First-principles data

We ran SevenNet-0 (machine-learned potential) on ordered Si0.5Ge0.5 in Imm2 (+1% (001) biaxial strain) and found that its strain energy is 1.697 meV atom⁻¹ and its average in-plane stress (tensile positive) is 1.236 GPa.
When MgZn2S3 in Pmm2 is calculated with HSE06@PBE, the calculated band-gap energy is 3.4 eV.
We ran LDA on Ga3N2As in P3m1 (+1% (0001) biaxial strain) and found that its electronic density of states near the Fermi level (within about 0.2 eV) is 0.102 states/eV per atom.
When Al3N2P in P3m1 is calculated with MACE-MPA-0 (machine-learned potential), the V/N is 14 Å³/atom.